Computed values

Q: What does DFT-PBEsol give for the band of the antisymmetric C-H stretch of CH3 bonded to N (the higher in wavenumber of 2 such; 5 modes per cell) at the reacting site after the step O-H* + Mo(NMe2)4 → O-Mo(NMe2)3* + HNMe2 on α-cristobalite SiO2(101) with 4.9 single silanols per nm² (1.6 nm² cell) (remark: not checked against measurements; the product may have lower forms)?
A: The integrated IR absorption intensity per cell, polarised along the surface normal is 1.7 km/mol.